Crystal & System & Method & Remark & Result \\
\hline
bare GaN(10-10) & etch step NF3(g) → 3 F (each on 1 Ga) + N (on 1 N), which frees N2, with the surface's Ga-N formed, and Ga-N and Ga-N parted (NF3 breaking its N-F bond), 0.99 nm² cell & RPBE//r²SCAN+rVV10 & not checked against measurements & reactant adsorption energy (negative if bound) 0.17 eV; relative energy of the product (separated reactants = 0) -7.38 eV \\
cluster of 3 Re atoms on pristine, unpassivated wurtzite ZnO(10$\bar{1}$0) & lowest form found, unreacted with the surface & r²SCAN+rVV10 & this method missed its lab check; rests on an intact structure that is metastable against reacting with the surface; the flat form may be barely stable, or a saddle & cluster binding energy per atom vs. separated adatoms on the surface (positive = bound) 2.11 eV; energy to remove one atom from the cluster as an isolated adatom 2.83 eV; formation energy per atom relative to the bulk metal 3.69 eV; binding energy per atom relative to free atoms (positive = bound) 4.27 eV \\
a-SiOCN (11 at.% H, Si$_{40}$O$_{40}$N$_{18}$C$_{10}$H$_{14}$ supercell) & reaction Si-C + HCl → Si-Cl + H-C of one molecule with one Si-C bond, at one 1.88 Å bond picked as typical, with the attacked Si bonded to 2 O and 2 C, and the leaving C to 2 H and 2 Si at angles of 106°, 107° and 120° to the bond, at the transition state & r²SCAN+rVV10 & the glass is a bond-switching model & imaginary normal-mode frequency with the remainder of the glass matrix immobilized 626 cm-1; distance between the attacked Si and the leaving C 2.20 Å; d(Si–Cl) between the attacked atom and the Cl from the molecule 2.63 Å; Cl–H distance (Cl from the molecule, H the transferred atom) 1.70 Å; separation between the departing carbon and the hydrogen being transferred 1.29 Å \\
N$_{2}$O* → N$_{2}$* + O* on Mo(110) precovered with 4.5 N(CH$_{3}$)$_{2}$/nm² & 1.12 nm² cell & r²SCAN+rVV10//rev-vdW-DF2 & the same calculation in rev-vdW-DF2 missed its lab check on clean surfaces' barriers; the barrier may be far too high, as the path may not begin at the reactant's lowest pose; the barrier may be far too high, as the top wasn't joined to the reactant; any barrier to entering the layer is left out; no saddle, as the path falls straight to the products & highest energy on the proposed pathway, relative to the vapour-phase reactant -2.33 eV \\